First-principles data

crystal	space group	system	functional	change of the cell's net moment with one He atom added [μB]
Hf₂InNZr	#63	Heᵢ	r²SCAN	0.00
GaS₄Sc₅	#87	Heᵢ	r²SCAN	0.00
Hf2S3	C2/m	interstitial He	r²SCAN	0.00
MgIn2GeN4	I-42m	interstitial He	r²SCAN	0.00
Ta2Al4C5	R-3m	interstitial He	r²SCAN	0.00